Computed values

Within DFT (r2SCAN), a free-standing 0.64 nm thick (0001) film of Ru (P63/mmc) (3 atomic layers, with 7.9 O atoms/nm² adsorbed in an ordered layer on the top face, 300 K, current along [11-20], by projection on atomic spheres) is found to have a share of the ballistic conductance (on the adsorbed O) of 1.9 %, a share of the ballistic conductance (layer 1 from the top) of 32.9 %, a share of the ballistic conductance (layer 2 from the top) of 28.8 % and a share of the ballistic conductance (layer 3 from the top) of 36.4 %.
Within DFT (r2SCAN), a free-standing 1.1 nm thick (100) film of cubic CoSi (P213, #198) (20 atomic planes, top and bottom Co/Si-terminated and truncated 0.87 Å above the next Co/Si plane, ordered O adatoms on the top face at a coverage of 5.2 nm⁻², 300 K, in-plane transport along the better-conducting <100> axis, site-projected within atomic spheres) (remark: magnetic here, unlike the bulk, perhaps spuriously) is found to have a share of the ballistic conductance (layer 12 from the top, Co) of 11.1 %, a share of the ballistic conductance (layer 13 from the top, Co) of 12.6 %, a share of the ballistic conductance (layer 14 from the top, Si) of 0.8 %, a share of the ballistic conductance (layer 15 from the top, Si) of 0.6 %, a share of the ballistic conductance (layer 16 from the top, Co) of 9.5 % and a share of the ballistic conductance (layer 17 from the top, Co) of 16.0 %.
Within DFT (r2SCAN), a free-standing 0.95 nm diameter [100] nanowire of PtAl (P213) (24 atoms per repeat, as Al12Pt12, 300 K, current along the wire, by projection on atomic spheres) (remark: very sensitive to the Fermi level) is found to have a share of the ballistic conductance (on the undercoordinated atoms) of 79.0 %.
Within DFT (r2SCAN), a free-standing 0.68 nm thick (110) film of WSi2 (I4/mmm) (3 atomic layers, with 5.6 H atoms/nm² adsorbed in an ordered layer on the top face, 300 K, current along [1-1-1], by projection on atomic spheres) is found to have a share of the ballistic conductance (on the adsorbed H) of 0.5 %, a share of the ballistic conductance (layer 1 from the top, W/Si) of 36.3 %, a share of the ballistic conductance (layer 2 from the top, W/Si) of 21.6 % and a share of the ballistic conductance (layer 3 from the top, W/Si) of 41.6 %.
A free-standing 0.46 nm diameter [100] nanowire of tetragonal Mo2N (I41/amd, #141) (6 atoms/cell, cell formula Mo4N2, 300 K, I ∥ wire axis, site-projected within atomic spheres) was studied in DFT (r2SCAN) (remark: magnetic here, unlike the bulk, perhaps spuriously; another spin state competes), where its share of the ballistic conductance (on the undercoordinated atoms) equals 44.0 %.
Within DFT (r2SCAN), a free-standing 1.24 nm thick (111) film of NiSi2 (Fm-3m) (12 atomic layers, both faces Si-terminated and cut 0.78 Å above the next Ni layer, with 8 Cl atoms/nm² adsorbed in an ordered layer on the top face, 300 K, current along [10-1], by projection on atomic spheres) is found to have a share of the ballistic conductance (layer 6 from the top, Si) of 3.0 %, a share of the ballistic conductance (layer 7 from the top, Si) of 4.8 %, a share of the ballistic conductance (layer 8 from the top, Ni) of 12.7 %, a share of the ballistic conductance (layer 9 from the top, Si) of 3.8 %, a share of the ballistic conductance (layer 10 from the top, Si) of 3.3 % and a share of the ballistic conductance (layer 11 from the top, Ni) of 19.9 %.
Within DFT (r2SCAN), a free-standing 3.02 nm thick (0001) film of hexagonal MoP (P-6m2, #187) (19 atomic layers thick, P-terminated top and bottom, current in the [11-20] direction at 300 K, site-projected within atomic spheres) is found to have a share of the ballistic conductance (layer 1 from the top, P) of 3.4 %, a share of the ballistic conductance (layer 2 from the top, Mo) of 10.3 %, a share of the ballistic conductance (layer 3 from the top, P) of 0.9 %, a share of the ballistic conductance (layer 4 from the top, Mo) of 8.2 %, a share of the ballistic conductance (layer 5 from the top, P) of 0.5 % and a share of the ballistic conductance (layer 6 from the top, Mo) of 10.4 %.
Within DFT-PBEsol, a free-standing 1.36 nm thick (111) film of Pt (Fm-3m) (6 atomic layers, 300 K, current along [10-1], by projection on atomic spheres) is found to have a share of the ballistic conductance (layer 1 from the top) of 15.1 %, a share of the ballistic conductance (layer 2 from the top) of 17.8 %, a share of the ballistic conductance (layer 3 from the top) of 17.1 %, a share of the ballistic conductance (layer 4 from the top) of 17.1 %, a share of the ballistic conductance (layer 5 from the top) of 17.9 % and a share of the ballistic conductance (layer 6 from the top) of 15.1 %.
Within DFT (r2SCAN), a free-standing 1.86 nm thick (100) film of cubic AlNi (Pm-3m, #221) (13 atomic layers thick, Al-terminated top and bottom, current in the [010] direction at 300 K, site-projected within atomic spheres) is found to have a share of the ballistic conductance (layer 7 from the top, Al) of 1.5 %.
Within DFT (r2SCAN), a free-standing 1.76 nm thick (001) film of tetragonal TaAs (I41md, #109) (thickness 12 atomic layers, Ta-terminated upper face and a different lower face, T = 300 K, current flow along the more resistive in-plane <100> axis, decomposed by projection onto atom-centered spheres) (remark: magnetic here, unlike the bulk, perhaps spuriously) is found to have a share of the ballistic conductance (layer 1 from the top, Ta) of 23.9 %, a share of the ballistic conductance (layer 2 from the top, As) of 2.5 %, a share of the ballistic conductance (layer 3 from the top, Ta) of 14.9 %, a share of the ballistic conductance (layer 4 from the top, As) of 1.9 %, a share of the ballistic conductance (layer 5 from the top, Ta) of 11.1 % and a share of the ballistic conductance (layer 6 from the top, As) of 2.1 %.
Within DFT (r2SCAN), a free-standing 0.76 nm thick (110) film of cubic Cu (Fm-3m, #225) (6 layers of atoms, upper face decorated with ordered oxygen adatoms (5.5 nm⁻²), J ∥ [1-10], T = 300 K, decomposed by projected weight in spheres around the atoms) is found to have a share of the ballistic conductance (on the adsorbed O) of 8.0 %, a share of the ballistic conductance (layer 1 from the top) of 16.1 %, a share of the ballistic conductance (layer 2 from the top) of 14.4 %, a share of the ballistic conductance (layer 3 from the top) of 15.0 %, a share of the ballistic conductance (layer 4 from the top) of 15.5 % and a share of the ballistic conductance (layer 5 from the top) of 16.0 %.
A free-standing 1.23 nm thick (111) film of cubic CoSi2 (Fm-3m, #225) (12 atomic planes, both surfaces ending in Si 0.77 Å above the adjacent Co plane as cut, ordered O overlayer adsorbed on the upper surface at 8.2 atoms nm⁻², current in the [10-1] direction at 300 K, from atomic-sphere projections) was studied in DFT (r2SCAN), where its share of the ballistic conductance (on the adsorbed O) equals 3.9 %, its share of the ballistic conductance (layer 1 from the top, Si) equals 2.7 %, its share of the ballistic conductance (layer 2 from the top, Co) equals 19.9 %, its share of the ballistic conductance (layer 3 from the top, Si) equals 2.8 %, its share of the ballistic conductance (layer 4 from the top, Si) equals 1.7 % and its share of the ballistic conductance (layer 5 from the top, Co) equals 16.3 %.